- SiO2(101) (α-cristobalite, 4.9 single silanols/nm²), band of the twist of CH2 bonded to two C (mixed with the wag of CH2 bonded to C and Si; one mode per cell) at the reacting site after the step O-H* + Si(nPr)(OMe)3 → O-Si(nPr)(OMe)2* + MeOH, cell area 1.6 nm²: PBEsol (remark: not checked against measurements; the product may have lower forms; rough, from few k-points) infrared intensity (per cell, summed over both in-plane directions) 2.8 km/mol
- aluminum nitride (AlN) (P6_3mc, hexagonal), ordered alloy with Y on 1 of 8 Al sites, wurtzite, charge-neutral Al7YN8 supercell, space group P3m1, (10-10)[-12-10] shear, other stress components relaxed: RPBE true shear stress (at 1.4% shear strain) 1.20 GPa, true shear stress (at 3.5% shear strain) 2.97 GPa, true shear stress (at 7% shear strain) 5.67 GPa, true shear stress (at 10.5% shear strain) 7.94 GPa, true shear stress (at 14% shear strain) 9.71 GPa, true shear stress (at 17.5% shear strain) 11.0 GPa